Computed values

1. zincblende gallium antimonide (F-43m, No. 216), +2% biaxial strain in the (001) plane: PBE elastic strain energy 5.305 meV/atom, mean biaxial stress (tension positive) 1.388 GPa
2. Fe2Co3Ni (P3m1, No. 156), +1.5% biaxial strain in the (11-20) plane: MACE-MPA-0 (machine-learned potential) elastic strain energy 4.958 meV/atom, mean biaxial stress (tension positive) 4.606 GPa